DFT results

Calculations on an O atom (bonded to 2 In, 1 Ga and 1 Zn; 3.61 Å from the defect) at interstitial H (charge -1; as H on metal; nearest metals Ga at 1.7 Å, Zn at 1.8 Å, Ga at 3.1 Å, In at 3.4 Å and In at 3.5 Å) in InGaZnO4 in a low-density amorphous state at 4.75 g/cm³ with LAK on r²SCAN geometries (remark: such values missed their lab check; a learned potential made the glass; usually not the lowest form at this charge) yield a quadrupole coupling C_Q of ¹⁷O of -1.63 MHz.